Simulation summary

Task: estimate the ωB97X-D3(BJ) result for the gas-phase abstraction MoH2(EtCp)2 + OH → MoH(EtCp)2 + H2O.
Answer: distance between the Mo and H atoms of the reacting bond in the first reactant 1.67 Å, Mo–H Mayer bond order in the first reactant (reacting bond) 0.84 and Mo partial charge in the first reactant (Hirshfeld scheme) 0.35 e

Q: What does ωB97X-D3(BJ) give for the gas-phase ligand exchange Mo((CH3)3CN)2(N(CH3)2)2 + SiH(CH3)3 → MoH((CH3)3CN)2(N(CH3)2) + Si(CH3)3(N(CH3)2)?
A: The Mo-H distance (new bond, first product) is 1.72 Å, the Mayer bond index for the Mo-H bond formed in the first product is 0.90, the q_Mo (Hirshfeld, product 1) is 0.65 e, the length of the newly formed Si–N bond in the second product is 1.74 Å, the Mayer bond order between the newly bonded Si and N atoms in the second product is 1.07 and the Hirshfeld charge of the silicon atom in the second product is 0.41 e.

Task: estimate the ωB97X-D3(BJ) result for the gas-phase protolysis MoH2(EtCp)2 + HCl → MoH(EtCp)2Cl + H2.
Answer: distance between the Mo and H atoms of the reacting bond in the first reactant 1.67 Å, Mo–H Mayer bond order in the first reactant (reacting bond) 0.84, Mo partial charge in the first reactant (Hirshfeld scheme) 0.35 e, length of the reacting H–Cl bond in the second reactant 1.28 Å and MBO(H–Cl) for the reacting bond in the second reactant 0.99